## MgCdSe2 (space group P-4m2)
DFT-HSE06 results
electronic permittivity: 5.04
refractive index: 2.25
birefringence: 0.009
reflectance below the gap: 0.147
electronic polarisability: 14.9 Å³ per formula unit

## rhombohedral NaTbSe2 (space group R-3m)
r²SCAN and r²SCAN+rVV10 results
electronic permittivity: 5.52
ionic permittivity: 7.66
refractive index: 2.35
birefringence: 0.304
reflectance below the gap: 0.162
electronic polarisability: 14.5 Å³ per formula unit

## trigonal K4Zr5O12 (space group P-3m1)
DFT-r2SCAN results
remark: has imaginary modes
electronic permittivity: 3.83
refractive index: 1.96
birefringence: 0.032
reflectance below the gap: 0.105
electronic polarisability: 35.7 Å³ per formula unit
highest polar longitudinal frequency: 848 cm-1

## cubic perovskite AgNbO3
DFT-r2SCAN results
remark: has imaginary modes
electronic permittivity: 6.75
refractive index: 2.60
birefringence: 0.000
reflectance below the gap: 0.197
electronic polarisability: 9.75 Å³ per formula unit
highest polar longitudinal frequency: 800 cm-1

## orthorhombic HgSO4 (space group Pmn21)
DFT-HSE06 results
electronic permittivity: 3.29
refractive index: 1.81
birefringence: 0.095
reflectance below the gap: 0.084
electronic polarisability: 7.97 Å³ per formula unit
expt.: refractive index = 1.81 (at 589 nm, middle principal value)

## Ba3YbRu2O9 (space group P63/mmc)
PBEsol+U results
electronic permittivity: 7.80
ionic permittivity: 22.1
refractive index: 2.79
birefringence: 0.870
reflectance below the gap: 0.223
electronic polarisability: 35.0 Å³ per formula unit

## Au2SnF8 (space group P-1)
r²SCAN and r²SCAN+rVV10 results
electronic permittivity: 3.27
ionic permittivity: 3.31
refractive index: 1.81
birefringence: 0.484
reflectance below the gap: 0.083
electronic polarisability: 16.1 Å³ per formula unit

## Mg3Cr2O8 (space group C2221)
DFT-HSE06 results
electronic permittivity: 3.82
refractive index: 1.95
birefringence: 0.055
reflectance below the gap: 0.104
electronic polarisability: 16.3 Å³ per formula unit